DFT results

Compound & Space group & Functional & Volume per atom [Å³/atom] \\
\hline
tetragonal LiNaI6O16 & No. 81 & GGA-PBE & 16.4 \\